First-principles data

The (10-10) face of trigonal Ti2NbAl3 intermetallic (P-3m1) (film thickness 7.8 Å) was studied in DFT-r2SCAN, where its N(E) within ~0.2 eV of EF equals 0.826 states/eV per atom.

Within DFT-PBEsol, trigonal Fe3Co2Ni intermetallic (P3m1) (remark: not the ground state) is found to have a N(E) within ~0.2 eV of EF of 1.474 states/eV per atom, a spin polarization near EF of -2.15 %, a modulus of rigidity (Hill average) of 113.7 GPa, a Hill-averaged Young's modulus of 278.2 GPa, an elastic tensor component C33 of 388.6 GPa and an elastic tensor component C44 of 95.32 GPa.

Within DFT-PBEsol, the (100) surface of MgCu2Zn4 (I4/mmm) (9.5 Å film) (remark: doubtful) is found to have a N(E) within ~0.2 eV of EF of 0.252 states/eV per atom.

Within r²SCAN+rVV10, the (001) face of orthorhombic NiCu3 intermetallic (Pmmn) (film thickness 4.3 Å) is found to have a N(E) within ~0.2 eV of EF of 0.542 states/eV per atom.

tetragonal Pt3Zn2 intermetallic (P4/mmm) was studied in DFT-r2SCAN, where its N(E) within ~0.2 eV of EF equals 0.427 states/eV per atom.

Within DFT-r2SCAN, the (10-10) face of trigonal Mg6Pt2Ag intermetallic (P-3m1) (film thickness 11.9 Å) is found to have a N(E) within ~0.2 eV of EF of 0.346 states/eV per atom.

Within DFT-HSE06, the (001) surface of ScPdGa (Pnma) (3.7 Å film) is found to have a N(E) within ~0.2 eV of EF of 0.771 states/eV per atom.

The (10-10) surface of Sc3Ru3Ge2Si (P-62m) (6.0 Å film) was studied in DFT-r2SCAN, where its N(E) within ~0.2 eV of EF equals 0.731 states/eV per atom.

Within optPBE-vdW, a thin (11-20)-oriented layer of NiSnBi intermetallic (about 8 Å thick, orientation given in the ordered crystal's axes, with indium in place of the outermost tin) is found to have a N(E) within ~0.2 eV of EF of 0.686 states/eV per atom.

The (101) face of tetragonal Y5AgIn4 intermetallic (P4/mmm) (film thickness 10.5 Å) was studied in r²SCAN+SOC, where its N(E) within ~0.2 eV of EF equals 0.860 states/eV per atom.

Within HISS, CaRhSi (P4/nmm) is found to have a N(E) within ~0.2 eV of EF of 0.343 states/eV per atom.

Within DFT-r2SCAN, the (100) face of orthorhombic BaSr2Pd2 intermetallic (Cmc2_1) (film thickness 8.9 Å) is found to have a N(E) within ~0.2 eV of EF of 0.507 states/eV per atom.

Within DFT-r2SCAN, the (001) face of tetragonal TaNb2 intermetallic (I4/mmm) (film thickness 14.8 Å) is found to have a N(E) within ~0.2 eV of EF of 1.025 states/eV per atom.

The (11-20) face of rhombohedral Ni2Cu2Al3 intermetallic (R3m) (film thickness 5.4 Å) was studied in DFT-HSE06, where its N(E) within ~0.2 eV of EF equals 0.308 states/eV per atom.

A (110) film of Cu8Sb (about 11 Å thick) was studied in LDA (VWN), where its N(E) within ~0.2 eV of EF equals 0.309 states/eV per atom.

Within r²SCAN+rVV10, the (110) face of tetragonal InAl5 intermetallic (P4/mmm) (film thickness 4.2 Å) (remark: doubtful) is found to have a N(E) within ~0.2 eV of EF of 0.552 states/eV per atom.

The (10-10) face of hexagonal ZrCuAl intermetallic (P-62m) (film thickness 5.7 Å) was studied in r²SCAN+D3(BJ)-ATM, where its N(E) within ~0.2 eV of EF equals 1.040 states/eV per atom.

The (100) face of tetragonal ordered CdSe0.5Te0.5 (P4/nmm) (film thickness 6.2 Å) was studied in r²SCAN+D4, where its N(E) within ~0.2 eV of EF equals 0.295 states/eV per atom.

The (10-10) surface of Sc2Co3Si (P63/mmc) (12.9 Å film) was studied in HISS, where its N(E) within ~0.2 eV of EF equals 0.519 states/eV per atom.

Within DFT (LDA), Rh3Pt (P4/mmm) is found to have a N(E) within ~0.2 eV of EF of 1.371 states/eV per atom and an average Fermi velocity of 4.011 10⁵ m/s.

The (10-10) face of trigonal NiAuIn2 intermetallic (P-3m1) (film thickness 7.2 Å) was studied in DFT-PBEsol (remark: doubtful), where its N(E) within ~0.2 eV of EF equals 0.477 states/eV per atom.

W (Pm-3n) was studied in r²SCAN+D3(BJ) (remark: doubtful), where its N(E) within ~0.2 eV of EF equals 0.282 states/eV per atom.

Within DFT-HSE06, the (001) face of orthorhombic cobalt nickel silicide (CoNiSi) (Pnma) (film thickness 3.5 Å) is found to have a N(E) within ~0.2 eV of EF of 0.317 states/eV per atom, a spin polarization near EF of -7.35 % and a largest atomic spin magnetic moment of 1.861 Bohr magnetons.

Within r²SCAN+D3(BJ)-ATM, the (100) face of monoclinic V10Mo intermetallic (C2/m) (film thickness 5.3 Å) is found to have a N(E) within ~0.2 eV of EF of 1.355 states/eV per atom.

The (001) face of orthorhombic CaMgIn intermetallic (Pnma) (film thickness 8.7 Å) was studied in DFT-HSE06, where its N(E) within ~0.2 eV of EF equals 0.741 states/eV per atom.

The (010) face of orthorhombic SrCaAuAl intermetallic (Amm2) (film thickness 4.4 Å) was studied in BLYP (remark: doubtful), where its N(E) within ~0.2 eV of EF equals 0.803 states/eV per atom.

Within DFT-PBEsol, the (100) face of tetragonal strontium iridium silicide (SrIr2Si2) (I4/mmm) (film thickness 12.3 Å) is found to have a N(E) within ~0.2 eV of EF of 0.486 states/eV per atom.

The (001) face of monoclinic cobalt chromium phosphide (CoCrP2) (P2_1/m) (film thickness 17.3 Å) was studied in N12, where its N(E) within ~0.2 eV of EF equals 0.799 states/eV per atom.

The (10-10) face of hexagonal lanthanum rhodium germanide (La2Rh3Ge) (P6_3/mmc) (film thickness 9.7 Å) was studied in DFT-r2SCAN, where its N(E) within ~0.2 eV of EF equals 0.664 states/eV per atom.

Within DFT-PBEsol, the (100) face of monoclinic Ta3NbV intermetallic (C2/m) (film thickness 6.6 Å) is found to have a N(E) within ~0.2 eV of EF of 1.489 states/eV per atom.

Within EV93, the (100) face of orthorhombic CaYZn4 intermetallic (Immm) (film thickness 4.4 Å) is found to have a N(E) within ~0.2 eV of EF of 0.958 states/eV per atom.

Within DFT-PBEsol, Ca3MnGa3Ge2 (P-62m) is found to have a N(E) within ~0.2 eV of EF of 0.406 states/eV per atom, a spin polarization near EF of -49.86 %, a modulus of rigidity (Hill average) of 45.93 GPa, a Hill-averaged Young's modulus of 110.5 GPa, an elastic tensor component C11 of 110.6 GPa and an elastic tensor component C12 of 30.75 GPa.